Compound  Space group  Functional  Total magnetic moment per atom [Bohr magnetons per atom]
InFeIr2  Fm-3m, no. 225  SOGGA  1.1